First-principles data

Formula  Symmetry  Method  Theoretical Eg [eV]
KRhTe2  R-3m  HSE06 hybrid DFT  1.02
CsRbSiTe3  C2/m  HSE06 hybrid DFT  1.67
Ba5IrAg2  C2/c  r2SCAN meta-GGA  0.00
AcHF4  Cmcm  HSE06 hybrid DFT  9.27
C10H11Cl4CuN3  P-1  HSE06 hybrid DFT  2.74
RaCdGe  P63/mmc  HSE06 hybrid DFT  0.00
PbMgMnCl6  P-31c  HSE06 hybrid DFT  4.71
Cs2Y2Bi2S  I4/mmm  HSE06 hybrid DFT  0.00
CuInHfSe2S  Cmcm  HSE06 hybrid DFT  1.16
BaCa3Si10O6N12  P1  HSE06 hybrid DFT  4.64
Tl2HgNpI6  R3  r2SCAN+U  1.06
Li4NpO5  I4/m  HSE06 hybrid DFT  4.05
Ag2AlSnTe4  I-4  HSE06 hybrid DFT  0.00
C16H12F5NO2  P21  HSE06 hybrid DFT  3.84
Fr2PtF6  P-3m1  r2SCAN meta-GGA  3.28
CaFeP2O7  P-1  HSE06 hybrid DFT  4.20